Simulation summary

formula	system	functional	remark	result
an O vacancy near the interface of GeO2 on Ge(001)	0.9 Å into the amorphous GeO2 from interface 2, at a site bonded to 2 Ge	HSE06	one site in one model; this method missed its lab check	isotropic 73Ge hyperfine parameter at the most spin-polarized atom in charge state -1 -286.1 MHz
Ga dangling bond with three N back-bonds where Ge replaces the Ga, near the Si3N4/Al0.25Ga0.75N interface on the polar faces	cation-polar (0001) Al0.25Ga0.75N/Si3N4 interface #1, site 0.6 Å into Al0.25Ga0.75N	HSE06	one site in one model; this method missed its lab check	isotropic 73Ge hyperfine parameter at the most spin-polarized atom in charge state +1 -380.8 MHz